Simulation summary

RPA, on RPBE's structures run on Nb2RuIr3 in Cmmm, (131) surface, sites: 1 finished: H adsorption energy (RPA) = -0.82 eV, N adsorption energy (RPA) = -1.29 eV, RPA adsorption energy difference ΔE_H* − ΔE_N* = 0.47 eV
RPA, on RPBE's structures run on D022 tantalum trialuminide, (112) facet, sites: 1 finished: H adsorption energy (RPA) = -0.55 eV
RPA, on RPBE's structures run on Pt3Ag2 in R-3m, (0001) facet finished: H adsorption energy (RPA) = -0.54 eV, E_ads^RPA(CO) = -1.23 eV, atomic hydrogen adsorption energy minus CO adsorption energy within the random-phase approximation (RPA) = 0.69 eV
RPA, on RPBE's structures run on post-perovskite calcium iridate, (001) facet, sites: 1 finished: H adsorption energy (RPA) = -1.33 eV, E_ads^RPA(CH3) = -0.37 eV, atomic hydrogen adsorption energy minus CH3 adsorption energy within the random-phase approximation (RPA) = -0.95 eV
RPA, on RPBE's structures run on infinite-layer LaNiO2, (001) facet, sites: 1 finished: H adsorption energy (RPA) = -0.16 eV
RPA, on RPBE's structures run on Pt5ZnAs in P4/mmm, (001) facet finished: H adsorption energy (RPA) = -0.41 eV, E_ads^RPA(CO) = -1.10 eV, atomic hydrogen adsorption energy minus CO adsorption energy within the random-phase approximation (RPA) = 0.69 eV
RPA, on RPBE's structures run on Hf2CN in R-3m, (10-14) facet, sites: 1 finished: H adsorption energy (RPA) = 0.19 eV
RPA, on RPBE's structures run on Ti4CO5 in C2/m, (100) facet, sites: 1 finished: H adsorption energy (RPA) = 0.25 eV
RPA, on RPBE's structures run on Zr2ZnN in Cmcm, (010) surface, sites: 1 finished: H adsorption energy (RPA) = -0.70 eV
RPA, on RPBE's structures run on rock-salt hafnium(IV) carbide, (100) facet, sites: 1 finished: H adsorption energy (RPA) = -0.44 eV
RPA, on RPBE's structures run on Ru2NbAl in Fm-3m, (110) surface finished: H adsorption energy (RPA) = -0.69 eV